{"compound": "Li2MgCl4", "space_group": "Cmmm", "method": "PBE0-1/3", "calculated widest gap near the Fermi level [eV]": 8.790, "calculated gap between filled and empty levels [eV]": 8.790}
{"compound": "Ru5Ni(10-10)", "space_group": "R32", "system": "film thickness 5.3 Å", "method": "DFT-r2SCAN", "surface energy [J/m²]": 3.32}
{"compound": "La6SiP2S3", "space_group": "C2/m", "system": "neutral P-on-S antisite (site 1 of 2), 36-atom supercell, elemental reference states", "method": "DFT-PBEsol", "remark": "doubtful: it relaxed to a cell whose proportions differ from the given one's by over 8%", "defect formation energy [eV]": 1.43}
{"compound": "In2AlN3", "space_group": "P3m1", "system": "S substituting for N (site 2 of 6), 1 in 18", "method": "DFT-r2SCAN", "remark": "doubtful", "substitution energy [eV]": 0.72}
{"compound": "Al8AsSb7", "space_group": "P3m1", "system": "Se substituting for Sb (site 2 of 7), 1 in 21", "method": "DFT-r2SCAN", "remark": "doubtful", "substitution energy [eV]": -0.02}
{"compound": "In5Ga3P8", "space_group": "Cm", "method": "DFT-PBEsol", "calculated widest gap near the Fermi level [eV]": 0.811, "calculated gap between filled and empty levels [eV]": 0.811}
{"compound": "SrMg8Zn4", "space_group": "C2/m", "system": "neutral Zn vacancy defect, 26-site supercell", "method": "DFT-PBEsol", "density of states within about 0.4 eV of the Fermi level [states/eV per atom]": 0.412}
{"compound": "SrHfPt(1 0 0)", "space_group": "P4/nmm", "system": "film thickness 7.0 Å", "method": "DFT (LDA)", "remark": "doubtful: it includes the strain energy of another functional's geometry", "surface energy [J/m²]": 1.49}
{"compound": "Ni6BSi2", "space_group": "P31m", "system": "neutral Ni-on-Si antisite, 27-site supercell", "method": "DFT-r2SCAN", "density of states within about 0.4 eV of the Fermi level [states/eV per atom]": 0.628}
{"compound": "LaCuIn3", "space_group": "Fmm2", "method": "DFT-HSE06", "bulk modulus [GPa]": 66}
{"compound": "TaNbO5(0 1 0)", "space_group": "P21/m", "system": "film thickness 7.7 Å", "method": "HSE06@PBE", "calculated smallest direct gap [eV]": 4.962}
{"compound": "RuFeIr3", "system": "(001) film, about 10 Å thick (on the ordered crystal's own axes), with Co for the outermost Ir", "method": "DFT-HSE06", "remark": "doubtful", "work function [eV]": 4.65}
{"compound": "CaMg5Se6", "space_group": "P31m", "method": "PET-MAD-S 1.6 (machine-learned potential)", "shear modulus (Hill average) [GPa]": 12.75, "Young's modulus (Hill average) [GPa]": 34.94, "highest zone-centre vibration of the computed cell [cm⁻¹]": 291.7, "Poisson's ratio (Hill average)": 0.370, "longitudinal speed of sound in a polycrystal [km/s]": 4.407, "transverse speed of sound in a polycrystal [km/s]": 2.003}
{"compound": "Nb2RhCo2", "space_group": "P4/mbm", "system": "(100) surface, 10.1 Å film", "method": "DFT-r2SCAN", "work function [eV]": 4.08}
{"compound": "In2GaAlSb4", "space_group": "P-4m2", "system": "Tl substituting for In (site 2 of 3), 1 in 8", "method": "r2SCAN+D3(BJ)", "substitution energy [eV]": 0.71}
{"compound": "TiV2C2", "system": "(11-20) surface slab, roughly 7 angstroms thick, using the ordered phase's crystallographic axes", "method": "HISS", "work function [eV]": 3.41}